Simulation summary

At the HSE06 hybrid DFT level, a neutral K vacancy in KCuH2 in C2/m (32-atom cell) shows a computed widest gap near the Fermi level of 2.082 eV and a computed gap between filled and empty levels of 0.000 eV.